Calculated properties

Li/P co-substituted wurtzite AlN with cation-site fractions of 8.33% Li and 8.33% P, fully relaxed Al$_{40}$Li$_4$P$_4$N$_{48}$ supercell, one special quasi-random structure by r2SCAN+rVV10 => density 3.194 g/cm³, effective polar phonon frequency (perpendicular to c) 616 cm-1, effective polar phonon frequency (along c) 524 cm-1
tetragonal (P42/nmc) Hf0.5Zr0.5O2 with Ga on 6.25% of the cation sites and compensating vacancies on 1.56% of the O sites, clamped to the polar phase's (111) plane at +3% biaxial strain, in its own lowest orientation, one quasi-random Hf15Zr15Ga2O63 cell by r2SCAN+rVV10 (remark: the tetragonal cell is distorted, and is tetragonal only on average) => density 7.918 g/cm³, effective polar phonon frequency 210 cm-1
polar orthorhombic (Pca21) Hf$_{0.5}$Zr$_{0.5}$O$_2$ with Sc on 6.25% of the cation sites and compensating vacancies on 1.56% of the O sites, (001) growth plane, +1% biaxial strain, disorder represented by a single quasi-random Hf$_{15}$Zr$_{15}$Sc$_2$O$_{63}$ supercell by r2SCAN+rVV10 => density 7.856 g/cm³, effective polar phonon frequency 299 cm-1
Lu/Nb co-substituted HfO$_2$ (monoclinic, P21/c) with cation fractions of 3.12% and 3.12%, respectively, fully relaxed Hf$_{30}$LuNbO$_{64}$ supercell, one special quasi-random structure by r2SCAN+rVV10 => density 10.064 g/cm³, effective polar phonon frequency 344 cm-1
wurtzite GaN doped with 33.3% Sc on the cation sites, (0001) growth plane, -3% biaxial strain, disorder represented by a single quasi-random Ga$_{32}$Sc$_{16}$N$_{48}$ supercell by r2SCAN+rVV10 => density 5.287 g/cm³, effective polar phonon frequency (perpendicular to c) 566 cm-1, effective polar phonon frequency (along c) 522 cm-1
Ge-doped polar orthorhombic ZrO$_2$ (Pca2₁) with Ge on 6.25% of cation sites, (001) growth plane, 0% biaxial strain, disorder represented by a single quasi-random Zr$_{30}$Ge$_2$O$_{64}$ supercell by r2SCAN+rVV10 => density 5.990 g/cm³, effective polar phonon frequency 291 cm-1
tetragonal (P42/nmc) HfO$_2$:Y with Y at a cation-site fraction of 6.25% and compensating V_O at an O-site fraction of 1.56%, epitaxially strained to the (001) plane of the polar phase at 0% biaxial strain, in its own lowest-energy orientation, single Hf$_{30}$Y$_2$O$_{63}$ SQS by r2SCAN+rVV10 (remark: the tetragonal cell is distorted, and is tetragonal only on average) => density 10.124 g/cm³, effective polar phonon frequency 203 cm-1
tetragonal (P42/nmc) Hf$_{0.5}$Zr$_{0.5}$O$_2$:Er with Er at a cation-site fraction of 18.8% and compensating V_O at an O-site fraction of 4.69%, fully relaxed Hf$_{13}$Zr$_{13}$Er$_6$O$_{61}$ supercell, one special quasi-random structure by r2SCAN+rVV10 (remark: the tetragonal cell is distorted, and is tetragonal only on average; nearer to cubic than to tetragonal) => density 8.449 g/cm³, effective polar phonon frequency 256 cm-1
tetragonal (P42/nmc) ZrO$_2$:Ca with Ca at a cation-site fraction of 3.12% and compensating V_O at an O-site fraction of 1.56%, epitaxially strained to the (111) plane of the polar phase at -3% biaxial strain, in its own lowest-energy orientation, single Zr$_{31}$CaO$_{63}$ SQS by r2SCAN+rVV10 (remark: the tetragonal cell is distorted, and is tetragonal only on average) => density 5.865 g/cm³, effective polar phonon frequency 256 cm-1
LiAl (space group Fd$\bar{3}$m, cubic), anti-site disordering, long-range order parameter S = 0.00, with 1 fully ordered and 0 fully disordered by PBEsol (remark: a cell changed shape, which a film might not allow) => density 1.73 g/cm³, volume change from the perfect crystal with as many sites (uncertain by 0.5 points or more) 2.2 %
Sc,W-codoped polar orthorhombic HfO$_2$ (Pca2₁) with 6.25% Sc and 3.12% W on the cation sites, fully relaxed Hf$_{29}$Sc$_2$WO$_{64}$ supercell, one special quasi-random structure by r2SCAN+rVV10 => density 10.185 g/cm³, effective polar phonon frequency 309 cm-1
polar orthorhombic (Pca21) HfO$_2$ with Er on 18.8% of the cation sites and compensating vacancies on 4.69% of the O sites, fully relaxed Hf$_{26}$Er$_6$O$_{61}$ supercell, one special quasi-random structure by r2SCAN+rVV10 (remark: the polar phase is strongly distorted) => density 10.146 g/cm³, effective polar phonon frequency 263 cm-1
La,Ti-codoped t-Hf$_{0.5}$Zr$_{0.5}$O$_2$ (P42/nmc) with 6.25% La and 3.12% Ti on the cation sublattice and 1.56% of O sites vacant for charge compensation, fully relaxed Zr$_{15}$Hf$_{14}$La$_2$TiO$_{63}$ supercell, one special quasi-random structure by r2SCAN+rVV10 (remark: the tetragonal cell is distorted, and is tetragonal only on average) => density 7.953 g/cm³, effective polar phonon frequency 207 cm-1
Mo (space group Im$\bar{3}$m, cubic), random substitution of molybdenum by aluminum, N$_{defects}$/N$_{sites}$ = 12.0/100 by PBEsol => density 9.64 g/cm³, volume change from the perfect crystal with as many sites (uncertain by 0.5 points or more) -0.7 %
CoSi2 (space group Fm-3m), randomly placed Si vacancies, 2.9 per 100 lattice sites, or 4% of the Si sites by PBEsol => density 5.07 g/cm³, volume change from the perfect crystal with as many sites (uncertain by 0.5 points or more) -1.6 %
monoclinic Hf$_{0.5}$Zr$_{0.5}$O$_2$ (P21/c), epitaxially strained to the (001) plane of the polar phase at +3% biaxial strain, in its own lowest-energy orientation, single Hf$_{16}$Zr$_{16}$O$_{64}$ SQS by r2SCAN+rVV10 => density 7.860 g/cm³, effective polar phonon frequency 340 cm-1
Ta (space group Im$\bar{3}$m, cubic), random substitution of tantalum by silicon, N$_{defects}$/N$_{sites}$ = 6.0/100 by PBEsol => density 16.5 g/cm³, volume change from the perfect crystal with as many sites (uncertain by 0.5 points or more) -1.5 %
wurtzite Al$_{0.67}$Sc$_{0.33}$N doped with 2.08% B on the cation sites, fully relaxed Al$_{31}$Sc$_{16}$BN$_{48}$ supercell, one special quasi-random structure by r2SCAN+rVV10 => density 3.389 g/cm³, effective polar phonon frequency (perpendicular to c) 613 cm-1, effective polar phonon frequency (along c) 480 cm-1
monoclinic P21/c HfO$_2$ with 6.25% Sn substitution on the cation sublattice and 3.12% uncompensated vacancies on the O sublattice, fully relaxed Hf$_{30}$Sn$_2$O$_{62}$ supercell, one special quasi-random structure by r2SCAN+rVV10 => density 10.006 g/cm³, effective polar phonon frequency 337 cm-1
wurtzite GaN doped with 16.7% Y on the cation sites, (0001) growth plane, +2% biaxial strain, disorder represented by a single quasi-random Ga$_{40}$Y$_8$N$_{48}$ supercell by r2SCAN+rVV10 => density 5.753 g/cm³, effective polar phonon frequency (perpendicular to c) 493 cm-1, effective polar phonon frequency (along c) 436 cm-1
solid W(C5Me5)(CH2SiMe3)O2 (CH2SiMe3 has SMILES C[Si](C)(C)[CH2-]), molecular crystal in the Pnma structure, primitive cell containing 4 formula units by rev-vdW-DF2 => density 1.822 g/cm³, shortest lattice constant 9.302 Å, middle lattice constant 11.942 Å, longest lattice constant 14.386 Å
solid Pt(C9H5F5NO)2 (C9H5F5NO has SMILES [O-]C(=Cc1ccccn1)C(F)(F)C(F)(F)F), hypothetical P21/c molecular crystal with 2 formula units in the primitive cell, packing taken from the Pd analog by rev-vdW-DF2 => density 2.382 g/cm³, lattice constant along the unique axis 6.014 Å
solid Sn(C6H10NS2)2(C4H9)2 (C6H10NS2 has SMILES S=C([S-])N1CCCCC1, C4H9 has SMILES [CH2-]CCC), molecular crystal, space group C2/c, Z = 2 in the primitive cell by rev-vdW-DF2 => density 1.420 g/cm³, lattice constant along the unique axis 6.741 Å
tetragonal (P42/nmc) Hf$_{0.5}$Zr$_{0.5}$O$_2$:La with La at a cation-site fraction of 6.25% and compensating V_O at an O-site fraction of 1.56%, epitaxially strained to the (111) plane of the polar phase at +1% biaxial strain, in its own lowest-energy orientation, single Hf$_{15}$Zr$_{15}$La$_2$O$_{63}$ SQS by r2SCAN+rVV10 (remark: the tetragonal cell is distorted, and is tetragonal only on average) => density 8.048 g/cm³, effective polar phonon frequency 238 cm-1